the loss of SiH3 from Si(SiH3)2 to give Si(SiH3) in the gas phase was studied in PBE0-D3(BJ)//ωB97X-D3(BJ) (remark: not checked against measurements), where its dissociation energy at 0 K equals 2.65 eV.

the surface reaction CHCCCH(ad) → 2 CHC(ad) on the Si-terminated (011) face of IrSi (lattice constants b < a < c) was studied in rev-vdW-DF2 (remark: not checked against measurements), where its reaction energy at infinite separation of the adsorbed species equals 0.58 eV.

An O atom (neighbours Zn at 1.98 Å (which has 4 O), In at 2.06 Å (5 O), Zn at 2.07 Å (4 O), In at 2.17 Å (5 O); 3.47 Å from the defect) at an O vacancy (charge +2; the missing O was bonded to 1 In and 3 Zn; nearest metals Zn at 1.7 Å, In at 2.0 Å, Zn at 2.6 Å, Zn at 3.1 Å and Zn at 3.2 Å) in non-crystalline In-Zn oxide of metal composition In:Zn = 1:3 was studied in r2SCAN ΔSCF (remark: not checked against measurements; a learned potential made the glass; without the cell's charged background, about 0.2 eV higher per unit of positive charge), where its oxygen 1s core-level binding energy minus its mean value in the film without defects equals -0.49 eV.

Within r2SCAN-D4//ωB97X-D3(BJ), the gas-phase dissociation SiMe2(NEt2) → SiMe(NEt2) + CH3 (remark: not checked against measurements) is found to have a dissociation energy at 0 K of 2.12 eV.

ScRuGe (P-62m) (r2SCAN structure) was studied in r2SCAN + Boltzmann transport with a constant mean free path (remark: not checked against measurements), where its orbital MR (B ⊥ I, Bλ = 100 T nm, three-axis average) equals 0.82 %, its orbital MR (B ⊥ I, Bλ = 1000 T nm, three-axis average) equals 40 %, its ordinary (orbital) longitudinal magnetoresistance averaged over three axes at a field–mean-free-path product of 100 T nm equals 0.52 % and its ordinary (orbital) longitudinal magnetoresistance averaged over three axes at a field–mean-free-path product of 1000 T nm equals 21 %.

Within HSE, an O vacancy in a stack of amorphous Al2O3 sandwiched between TaN(001) electrodes (2.1 Å from the outermost electrode layer at interface 2, site with 3 Al + 1 Ta nearest neighbours, areal density 8.0×10¹³ cm⁻²) (remark: one site in one model; the defect moves or rebonds away from this site) is found to have a defect-induced gain in Bader electrons of the electrode of 1.28.

the gas-phase dissociative electron attachment e⁻ + Al(O)Me → AlO + CH3⁻ was studied in B2GP-PLYP-D3(BJ)//ωB97X-D3(BJ) (remark: not checked against measurements), where its 0 K thermochemical threshold energy equals 3.27 eV.

Within HSE06-D3//r2SCAN+rVV10, GaMe3 adsorbed on bare Ge(100), with buckled dimers (p(2×2)) (coverage 0.78 per nm², reacted: split into GaC2H6 (on Ge) and CH3 (on Ge), 1 Ga-C bond opened) (remark: the same calculation in r2SCAN+rVV10 missed its lab check; other products may be lower) is found to have an energy change on reactive adsorption of the gas-phase molecule (negative if exothermic) of -2.23 eV.